Calculated properties

rhombohedral LaAlO3 in R-3c, Cu on Al's site, in its lowest form at each charge / DD-r²SCAN (remark: rough, as the host's stress is far from linear; the supercell may bias an open shell's anisotropy; not checked against measurements) / slope of the defect formation energy versus biaxial strain in the (001) plane (tensile positive) for charge state 0 -76 meV/% / strain derivative of the defect formation energy under uniaxial tension along [100], charge state 0 -18 meV/%
methylated a-SiO$_{2}$ (SiOCH model) with 2.8 Si-CH$_{3}$ and 1.4 OH per nm², reaction O-H* + SiMe3(NMe2) → O-SiMe3* + HNMe2 (SiMe3(NMe2) = (dimethylamino)trimethylsilane), 1.45 nm² supercell / r²SCAN+rVV10 (remark: not checked against measurements; one patch of a glass that a learned potential made; the slab may have a lower form) / ΔE$_{r}$ for forming the adsorbed products from the non-interacting reactants -1.41 eV / reaction energy from the separated reactants to the separated products -1.00 eV / ΔE$_{des}$ (gaseous product) 0.41 eV